According to r2SCAN, oP10-FeB4 has a shear modulus μ of 206 GPa and a modulus of elasticity of 498 GPa.
At the r2SCAN level, calcium ferrite-type NaV2O4 shows a theoretical density of 4.50 g/cm3, an energy above the convex hull of competing phases of -20 meV/atom, an E_coh of 5.68 eV atom⁻¹ and a density of states at the Fermi energy of 0.30 per eV per atom.
According to r2SCAN, tetragonal LaPd2Ga2 [#139] has a magnetic moment per atom of 0.00 μB per atom.
At the r2SCAN level, the point defect He_i in rhombohedral Pt5Zn2AlSi7 [#160] shows a binding energy Eb of one inserted He atom of -1.14 eV, a lattice volume expansion due to a single helium interstitial of 2.8 Å3 and a change in total magnetic moment of the cell on adding one He atom of 0.00 Bohr magnetons.
At the r2SCAN+rVV10 level, Ta7S12 [C2/m] shows an exfoliation energy (E_exf) of 27.1 meV Å⁻² and an exfoliation energy per unit area without the van der Waals term of 5.7 meV Å⁻².
According to r2SCAN, Ti17S18 [C2] has a B0 of 135 GPa.
According to r2SCAN, trigonal Ta2NbB6 [#164] has a ΔEf of -0.70 eV atom⁻¹.
According to r2SCAN, the (01-12) surface plane of rhombohedral LuAlF6 [#148] has an ionization potential of 9.85 eV.